{"compound": "HF/β-Si3N4(0001) (reconstructed, initially bare, HF coverage 9.3 nm⁻²)", "system": "surface unit cell of 1.50 nm²", "method": "r2SCAN+rVV10", "remark": "a rebuilt layer, which a real surface needn't reach; from a provisional projection", "mean ICOHP per F-Si bond, added F with 1 Si neighbors [eV]": -8.75, "avg. F-Si bond order from ICOBI, added F on 1 Si": 0.64}